DFT results

- InAgS [#47], at 15 GPa: r²SCAN density of states within about 0.4 eV of the Fermi level 0.303 states/eV per atom
- bcc Sb: r²SCAN density of states within about 0.4 eV of the Fermi level 0.596 states/eV per atom, energy relative to the Pm-3m structure 271.3 meV/atom
- Ti2TaCo6Al3 [#25], +1.5% biaxial strain in the (001) plane, other dimensions held: GGA-PBEsol density of states within about 0.4 eV of the Fermi level 0.766 states/eV per atom, spin polarisation near the Fermi level -0.80 %, largest spin moment on one atom 0.388 μB, energy relative to the unstrained cell 7.323 meV/atom, mean in-plane stress, positive in tension 5.959 GPa
- AgGaS2 [#31]: GGA-PBEsol density of states within about 0.4 eV of the Fermi level 0.060 states/eV per atom, energy relative to the I-42d order 93.80 meV/atom
- V3ReS6Se2 [#156]: PBE+D3(BJ) density of states within about 0.4 eV of the Fermi level 0.607 states/eV per atom, spin polarisation near the Fermi level -12.56 %, largest spin moment on one atom 0.707 μB
- ZrTaNb4N6 [P3m1], +1.5% biaxial strain in the (0001) plane, other dimensions held: GGA-PBEsol density of states within about 0.4 eV of the Fermi level 0.265 states/eV per atom, energy relative to the unstrained cell 11.23 meV/atom, mean in-plane stress, positive in tension 11.38 GPa
- AlTaSe4 [#109]: GGA-PBEsol density of states within about 0.4 eV of the Fermi level 0.275 states/eV per atom
- Ti4Pt3NiSi8 [#6]: GGA-PBEsol density of states within about 0.4 eV of the Fermi level 0.591 states/eV per atom
- FeNi2O4 [#227], +1.6% biaxial strain in the (001) plane: LAK (remark: doubtful) density of states within about 0.4 eV of the Fermi level 0.777 states/eV per atom
- Na2V3S6Te [#189], +2.25% shear strain between [0001] and [1-100]: rev-vdW-DF2 density of states within about 0.4 eV of the Fermi level 0.428 states/eV per atom
- W3VSe4Te4 [P3m1]: rev-vdW-DF2 density of states within about 0.4 eV of the Fermi level 0.216 states/eV per atom, spin polarisation near the Fermi level -21.93 %, largest spin moment on one atom 0.802 μB
- Pd2Co7Sn3 [P3m1]: GGA-PBE density of states within about 0.4 eV of the Fermi level 1.172 states/eV per atom, spin polarisation near the Fermi level -63.58 %, largest spin moment on one atom 1.773 μB
- ZrWMo4N6 [#156], +2.4% uniaxial strain along [1-100]: vdW-DF-cx density of states within about 0.4 eV of the Fermi level 0.422 states/eV per atom
- TaSiC2 [#6], -1.5% uniaxial strain along [001]: GGA-PBE density of states within about 0.4 eV of the Fermi level 0.348 states/eV per atom, energy relative to the unstrained cell 1.781 meV/atom, uniaxial stress, positive in tension -3.134 GPa
- Sn3Ge5 [#6]: r²SCAN density of states within about 0.4 eV of the Fermi level 0.054 states/eV per atom
- Ba-I: GGA-PBE density of states within about 0.4 eV of the Fermi level 1.415 states/eV per atom, Drude plasma energy (mean over directions) 3.044 eV, resistivity times mean free path, ρλ (mean over directions) 22.63 10⁻¹⁶ Ω m²
- Sn6C5 [#12]: GGA-PBEsol density of states within about 0.4 eV of the Fermi level 0.292 states/eV per atom
- CrRu4NbN6 [#164]: LAK density of states within about 0.4 eV of the Fermi level 0.516 states/eV per atom, spin polarisation near the Fermi level 48.44 %, largest spin moment on one atom 2.787 μB
- FeSn2 [Fmmm]: LDA (VWN) density of states within about 0.4 eV of the Fermi level 0.640 states/eV per atom, largest spin moment on one atom 1.738 μB [experimental value: FeSn2 (C16 (CuAl2 type), I4/mcm): ordered moment 1.64 μB (for Fe, 5 K)]
- HfRu2IrO8 [#47], +3% biaxial strain in the (100) plane: GGA-PBE density of states within about 0.4 eV of the Fermi level 0.635 states/eV per atom, energy relative to the unstrained cell 22.63 meV/atom, mean in-plane stress, positive in tension 10.37 GPa
- NbW2MoSe8 [#25]: r²SCAN+rVV10 (remark: doubtful: the average over energy may be far from the value at the Fermi level itself, and can even change the other way) density of states within about 0.4 eV of the Fermi level 0.247 states/eV per atom
- Fe7Si4 [#187]: DFT-LDA density of states within about 0.4 eV of the Fermi level 1.048 states/eV per atom, spin polarisation near the Fermi level -28.48 %, largest spin moment on one atom 2.022 μB
- NbW3S7Se [Cm]: vdW-DF2 density of states within about 0.4 eV of the Fermi level 0.237 states/eV per atom
- Na2MoO3 [#12]: rSCAN density of states within about 0.4 eV of the Fermi level 0.304 states/eV per atom
- CoNi3Si8 [#65], +3% biaxial strain in the (001) plane: r²SCAN density of states within about 0.4 eV of the Fermi level 0.220 states/eV per atom
- Li4RuCo3O8 [#166]: GGA-PBE density of states within about 0.4 eV of the Fermi level 0.282 states/eV per atom, spin polarisation near the Fermi level -59.58 %, largest spin moment on one atom 0.794 μB
- MgTi4O8 [#166], +1.6% biaxial strain in the (0001) plane, other dimensions held: r²SCAN density of states within about 0.4 eV of the Fermi level 0.331 states/eV per atom, energy relative to the unstrained cell 6.339 meV/atom, mean in-plane stress, positive in tension 5.914 GPa
- Fe [#139], -3.6% biaxial strain in the (110) plane: r²SCAN density of states within about 0.4 eV of the Fermi level 1.086 states/eV per atom, largest spin moment on one atom 2.432 μB [experimental value: unstrained Fe (γ (fcc)): ordered moment 0.7 μB (for Fe, precipitates in fcc copper, 1.5-4.6 K, neutron diffraction)]
- NbRu3O8 [#148], -2.4% uniaxial strain along [1-100]: GGA-PBEsol density of states within about 0.4 eV of the Fermi level 0.661 states/eV per atom
- NbSi3C4 [#156]: DFT-LDA (remark: doubtful: the average over energy may be far from the value at the Fermi level itself, and can even change the other way) density of states within about 0.4 eV of the Fermi level 0.197 states/eV per atom
- AgCuAs2S2 [Pmn21], +0.5% biaxial strain in the (001) plane: GGA-PBE density of states within about 0.4 eV of the Fermi level 0.099 states/eV per atom, energy relative to the unstrained cell 0.231 meV/atom, mean in-plane stress, positive in tension 0.330 GPa
- WP2 [Pa-3]: r²SCAN density of states within about 0.4 eV of the Fermi level 1.231 states/eV per atom, energy relative to the C2/m structure 771.7 meV/atom